First-principles data

| crystal | symmetry | theory | result |
|---|---|---|---|
| YSI | Pmmn, #59 | r2SCAN+rVV10 | hole effective mass along [001] 0.74 m_e; effective mass of holes in the a direction 1.2 m_e; hole effective mass along [010] 1.3 m_e |
| TaSb$_3$O$_8$ | P1, #1 | r²SCAN | formation energy per atom -1.96 eV atom⁻¹ |
| SrPb$_2$PuO$_6$ | C2/m, #12 | r²SCAN | calculated band gap 1.12 eV |
| Ba3Pd2Ag | R-3c | r²SCAN | plasma energy 3.18 eV; Fermi-surface rms average of v$_F$ 4.63 ×10⁵ m/s; resistivity–mean free path product (ρλ) 24.3 ×10⁻¹⁶ Ω m²; ħω_p,min 2.18 eV; maximum Drude plasma frequency 4.56 eV; resistivity–mean free path product along the best axis 12.4 ×10⁻¹⁶ Ω m² |
| TlBi$_2$CuS$_4$ | Cmcm, #63 | r2SCAN+rVV10 | ΔE$_{hull}$ 14 meV/atom; cohesive energy of the solid 3.41 eV atom⁻¹; density 7.02 g cm⁻³; energy of formation including the spin-orbit interaction -0.323 eV atom⁻¹ |
| Tl$_2$PbCl$_8$ | C2/m, #12 | r2SCAN+rVV10 | energy separation ΔE to the next valence band 0.16 eV |
| Sc5Mg6Zr | Cmmm | r²SCAN | average QTAIM charge of Sc 0.95 e; average QTAIM charge of Mg -0.17 e; average QTAIM charge of Zr -3.70 e |
| LaYAg$_3$ | Cmcm, #63 | r²SCAN | electronic DOS at the Fermi energy 0.90 per eV per atom |
| Mg4NiGa3 | Pmm2 | r²SCAN | calculated band gap 0.00 eV |
| Na$_2$Al(OH)$_4$Cl | P4/nmm, #129 | r²SCAN | average volume of sodium atoms by Bader partitioning 8.9 Å³; average volume of aluminum atoms by Bader partitioning 3.6 Å³; average volume of oxygen atoms by Bader partitioning 19.3 Å³; average volume of hydrogen atoms by Bader partitioning 2.2 Å³; average volume of chlorine atoms by Bader partitioning 33.3 Å³ |
| Ba$_2$UTiTe$_7$ | Pnma, #62 | r2SCAN+rVV10 | J$_s$ 0.076 T; spin polarization at the Fermi level 41 % |
| Ca$_{13}$Y$_6$F$_{43}$ | R3, #146 | r²SCAN | valence-band effective DOS at 300 K 4.6e+20 cm^-3 |